First-principles data

| Crystal | Case | Method | Remark | Result |
|---|---|---|---|---|
| InGaZnO₄ (amorphous) | O atom (bonded to 1 Ga and 2 Zn; to 1 In, 1 Ga and 1 Zn without the defect; 2.18 Å from the defect) at an O vacancy (charge +2; the missing O was bonded to 1 In, 1 Ga and 1 Zn; nearest metals Zn at 2.3 Å, In at 2.6 Å, Ga at 2.7 Å, Zn at 3.2 Å and In at 3.4 Å) | HSE06 on r2SCAN geometries | such values missed their lab check; a learned potential made the glass | ¹⁷O quadrupole coupling C_Q (eQV_zz/h) 4.74 MHz |
| amorphous InGaZnO_x (In/Ga/Zn molar ratio 5/1/6) | O atom (bonded to 4 In; 3.48 Å from the defect) at an O vacancy holding one H (charge -1; as H on metal; the missing O was bonded to 1 In, 1 Ga and 1 Zn; nearest metals Ga at 1.8 Å, Zn at 2.1 Å, In at 2.7 Å, In at 3.0 Å and Zn at 3.0 Å) | LAK on r2SCAN geometries | such values missed their lab check; a learned potential made the glass; it may ionize in a larger cell; metals trap two of the electrons, and in HSE06 such forms are almost never as stable as charge +1; includes a lasting rearrangement of the glass | ¹⁷O quadrupole coupling C_Q (eQV_zz/h) 4.23 MHz |
| amorphous InGaZnO_x (In/Ga/Zn molar ratio 4/2/3) | O atom (bonded to 2 In and 1 Ga; 3.11 Å from the defect) at an O vacancy holding two H (charge +2; as one H on metal and a hydroxyl; the missing O was bonded to 2 In and 2 Ga; nearest metals Ga at 1.8 Å, Ga at 2.2 Å, In at 2.4 Å, In at 2.5 Å and Zn at 3.5 Å) | r²SCAN | such values missed their lab check; a learned potential made the glass; the sign means little, as η is near 1 | ¹⁷O quadrupole coupling C_Q (eQV_zz/h) 2.38 MHz; electric field gradient asymmetry parameter 0.99 |
| amorphous InGaZnO_x (In/Ga/Zn molar ratio 2/2/1) | O atom (bonded to 3 In; to 3 In and 1 Zn without the defect; 3.98 Å from the defect) at interstitial H (charge -1; as a hydroxyl; nearest metals Zn at 2.5 Å, In at 2.7 Å, Zn at 2.7 Å, In at 3.0 Å and Ga at 3.1 Å) | HSE06 on r2SCAN geometries | such values missed their lab check; a learned potential made the glass; metals trap two of the electrons, and in HSE06 such forms are almost never as stable as charge +1 | ¹⁷O quadrupole coupling C_Q (eQV_zz/h) 4.57 MHz |
| amorphous Ga2O3 | O atom (bonded to 3 Ga; 2.43 Å from the defect) at interstitial H (charge -1; as H on metal; nearest metals Ga at 1.5 Å, Ga at 1.9 Å, Ga at 2.9 Å, Ga at 3.2 Å and Ga at 3.3 Å) | r²SCAN | such values missed their lab check; a learned potential made the glass; usually not the lowest form at this charge | ¹⁷O quadrupole coupling C_Q (eQV_zz/h) 3.85 MHz; electric field gradient asymmetry parameter 0.85 |
| amorphous InGaZnO_x (In/Ga/Zn molar ratio 2/1/1) | O atom (bonded to 1 Ga and 2 Zn; 3.41 Å from the defect) at an O vacancy (charge 0; the missing O was bonded to 1 In and 2 Ga; nearest metals In at 1.5 Å, Ga at 1.7 Å, Ga at 2.8 Å, Zn at 3.2 Å and Zn at 3.3 Å) | r²SCAN | such values missed their lab check; a learned potential made the glass | ¹⁷O quadrupole coupling C_Q (eQV_zz/h) 4.75 MHz; electric field gradient asymmetry parameter 0.55 |
| amorphous In-Ga-O with In:Ga = 1:5 | O atom (bonded to 3 Ga; to 1 In and 3 Ga without the defect; 3.00 Å from the defect) at an O vacancy holding one H (charge -1; as H on metal; the missing O was bonded to 3 Ga; nearest metals Ga at 1.8 Å, Ga at 1.9 Å, Ga at 2.2 Å, Ga at 3.3 Å and Ga at 3.9 Å) | LAK on r2SCAN geometries | such values missed their lab check; a learned potential made the glass; metals trap two of the electrons, and in HSE06 such forms are almost never as stable as charge +1 | ¹⁷O quadrupole coupling C_Q (eQV_zz/h) -2.58 MHz |
| amorphous In-Ga-O with In:Ga = 2:1 | O atom (bonded to 2 In and 1 Ga; 3.92 Å from the defect) at interstitial H (charge +1; as a hydroxyl; nearest metals Ga at 2.5 Å, Ga at 2.6 Å, In at 2.7 Å, In at 2.8 Å and In at 2.9 Å) | r²SCAN | such values missed their lab check; a learned potential made the glass | ¹⁷O quadrupole coupling C_Q (eQV_zz/h) 5.01 MHz; electric field gradient asymmetry parameter 0.65 |
| amorphous In-Ga-Zn oxide (In:Ga:Zn = 3:1:2) | O atom (bonded to 2 In and 2 Zn at 2.00 to 2.26 Å), defect-free, quenched sample 4 | LAK on r2SCAN geometries | such values missed their lab check; a learned potential made the glass | ¹⁷O quadrupole coupling C_Q (eQV_zz/h) 2.36 MHz |
| amorphous In-Ga oxide (In:Ga = 1:1) | O atom (bonded to 2 In and 1 Ga; 2.73 Å from the defect) at an O vacancy (charge +2; the missing O was bonded to 1 In and 3 Ga; nearest metals In at 2.0 Å, Ga at 2.3 Å, Ga at 2.5 Å, Ga at 2.6 Å and Ga at 2.9 Å) | r²SCAN | such values missed their lab check; a learned potential made the glass; the sign means little, as η is near 1 | ¹⁷O quadrupole coupling C_Q (eQV_zz/h) 4.55 MHz; electric field gradient asymmetry parameter 0.97 |
| amorphous InGaZnO_x (In/Ga/Zn molar ratio 1/1/2) | O atom (bonded to 1 In, 2 Ga and 1 Zn; 3.11 Å from the defect) at interstitial H (charge -1; as H on metal; nearest metals Zn at 1.7 Å, Zn at 1.7 Å, Ga at 2.5 Å, Zn at 3.0 Å and Ga at 3.2 Å) | HSE06 on r2SCAN geometries | such values missed their lab check; a learned potential made the glass; usually not the lowest form at this charge | ¹⁷O quadrupole coupling C_Q (eQV_zz/h) 3.17 MHz |
| amorphous In-Ga-Zn oxide (In:Ga:Zn = 1:3:2) | O atom (bonded to 2 Ga and 1 Zn; 2.78 Å from the defect) at an O vacancy (charge 0; the missing O was bonded to 3 Ga; nearest metals Ga at 1.4 Å, Ga at 1.6 Å, Ga at 3.3 Å, Zn at 3.3 Å and Zn at 3.3 Å) | LAK on r2SCAN geometries | such values missed their lab check; a learned potential made the glass; the sign means little, as η is near 1 | ¹⁷O quadrupole coupling C_Q (eQV_zz/h) 4.41 MHz |
| amorphous InGaZnO_x (In/Ga/Zn molar ratio 4/1/1) | O atom (bonded to 1 In and 2 Ga; 3.27 Å from the defect) at interstitial H (charge -1; as a hydroxyl; nearest metals Zn at 2.5 Å, In at 2.8 Å, In at 2.8 Å, Ga at 3.0 Å and Ga at 3.1 Å) | LAK on r2SCAN geometries | such values missed their lab check; a learned potential made the glass; it may ionize in a larger cell; metals trap two of the electrons, and in HSE06 such forms are almost never as stable as charge +1 | ¹⁷O quadrupole coupling C_Q (eQV_zz/h) 5.25 MHz |
| amorphous Ga-Zn-O with Ga:Zn = 1:2 | O atom (bonded to 1 Ga and 3 Zn; 2.92 Å from the defect) at an O vacancy (charge 0; the missing O was bonded to 2 Ga and 1 Zn; nearest metals Ga at 1.6 Å, Ga at 1.6 Å, Zn at 2.9 Å, Zn at 3.4 Å and Zn at 3.4 Å) | LAK on r2SCAN geometries | such values missed their lab check; a learned potential made the glass; includes a lasting rearrangement of the glass | ¹⁷O quadrupole coupling C_Q (eQV_zz/h) 2.38 MHz |
| amorphous InGaZnO_x (In/Ga/Zn molar ratio 1/2/1) | O atom (bonded to 1 In and 2 Ga; 1.43 Å from the defect) at an O vacancy holding two H (charge +2; as one H on metal and a hydroxyl; the missing O was bonded to 1 Ga and 3 Zn; nearest metals Zn at 1.8 Å, Zn at 1.9 Å, Zn at 2.1 Å, Ga at 2.4 Å and In at 3.4 Å) | HSE06 on r2SCAN geometries | such values missed their lab check; a learned potential made the glass | ¹⁷O quadrupole coupling C_Q (eQV_zz/h) 4.63 MHz |
| amorphous Ga-Zn-O with Ga:Zn = 2:1 | O atom (bonded to 1 Ga and 3 Zn at 1.84 to 2.18 Å), quenched structure 1, no defects | r²SCAN | such values missed their lab check; a learned potential made the glass | ¹⁷O quadrupole coupling C_Q (eQV_zz/h) -3.69 MHz; electric field gradient asymmetry parameter 0.79 |
| amorphous In-Ga-O with In:Ga = 1:2 | O atom (bonded to 2 In and 1 Ga; 3.52 Å from the defect) at interstitial H (charge -1; as a hydroxyl; nearest metals In at 2.4 Å, In at 2.7 Å, In at 2.7 Å, In at 2.8 Å and In at 3.0 Å) | LAK on r2SCAN geometries | such values missed their lab check; a learned potential made the glass; it may ionize in a larger cell; metals trap two of the electrons, and in HSE06 such forms are almost never as stable as charge +1; includes a lasting rearrangement of the glass | ¹⁷O quadrupole coupling C_Q (eQV_zz/h) 4.62 MHz |
| amorphous In-Zn-O with In:Zn = 1:2 | O atom (bonded to 1 In and 3 Zn; 3.14 Å from the defect) at an O vacancy (charge +2; the missing O was bonded to 1 In and 3 Zn; nearest metals In at 2.3 Å, Zn at 2.4 Å, Zn at 2.5 Å, Zn at 2.7 Å and Zn at 3.3 Å) | r²SCAN | such values missed their lab check; a learned potential made the glass; the sign means little, as η is near 1 | ¹⁷O quadrupole coupling C_Q (eQV_zz/h) -3.04 MHz; electric field gradient asymmetry parameter 0.97 |